{"formula": "triclinic Zn2MnNbO6", "sg": "P1", "xc": "r2SCAN+U", "ratio of bulk to shear moduli (K/G)": 2.25, "P-wave velocity V_P [km s⁻¹]": 6.78, "shear wave velocity [km s⁻¹]": 3.58, "average sound velocity [km s⁻¹]": 4.00, "Debye characteristic temperature [K]": 540, "minimum phonon thermal conductivity [W/(m·K)]": 1.6}
{"formula": "tetragonal LiCdPSe4", "sg": "I-4", "xc": "r2SCAN+rVV10 shifted to the HSE06 gap", "n_⊥c (λ = 589 nm)": 2.52, "refractive index along the c axis at 589 nm": 2.40}